According to r2SCAN+U, YbCoGaO4 [R3m, no. 160] has a m_e* in the ab plane of 44 m0 and a conduction-band effective mass along c of 38 m0.
According to r²SCAN, NaAsTeO6 [P-31c, no. 163] has a m_e* in the ab plane of 0.41 m0 and a conduction-band effective mass along c of 0.82 m0.
According to r²SCAN, La3B4 [Immm, no. 71] (remark: metallic, and in good metals electrons carry most of the heat) has a B/G of 1.95, a longitudinal sound velocity of 4.37 km/s, a transverse acoustic velocity of 2.41 km/s, a mean sound speed of 2.69 km/s, a Debye temperature T_D of 296 K and a minimum lattice thermal conductivity of 0.70 W m⁻¹ K⁻¹.
At the r²SCAN level, VCo5Ni6 [Immm, no. 71] shows a V 3d PDOS at E_F (states/eV/V atom) of 0.98, a Co 3d PDOS at E_F (states/eV/Co atom) of 0.74 and a Ni 3d PDOS at E_F (states/eV/Ni atom) of 0.44.
According to r2SCAN+rVV10, Ba6BiSe2Br3 [C2/m, no. 12] has a ρλ along the worst axis of 36.1 ×10⁻¹⁶ Ω m².
According to r2SCAN+rVV10, Cs4AsH [C2/c, no. 15] has a 5p orbital population per Cs atom (occupied states) of 5.9, a VBM-referenced center of mass of the occupied Cs 5p partial DOS of -10.06 eV, a 4s orbital population per As atom (occupied states) of 1.8, a VBM-referenced center of mass of the occupied As 4s partial DOS of -8.29 eV, a 4p orbital population per As atom (occupied states) of 4.8 and a VBM-referenced center of mass of the occupied As 4p partial DOS of -0.33 eV.
At the r²SCAN level, RbNaOs2O8 [C2/m, no. 12] shows a ΔE_f of -1.33 eV atom⁻¹.
At the r²SCAN level, Mg11Pd4Au9 [Cmmm, no. 65] shows a Mg–Pd nearest-neighbor distance of 2.65 Å, a Pd–Au nearest-neighbor distance of 2.72 Å and a Mg–Au nearest-neighbor distance of 2.78 Å.